DFT results

- Ba-Mg-In compound Ba$_{2}$Mg$_{6}$In in C2/m, (100) facet, film 15.9 angstroms in thickness: DFT (r2SCAN) γ$_{surf}$ 0.48 J m-2
- titanium tantalum telluride TiTa$_{2}$Te$_{4}$ in C2/m, (110) facet, film 3.5 angstroms in thickness: PET-OMat-S (machine-learned potential) γ$_{surf}$ 0.67 J m-2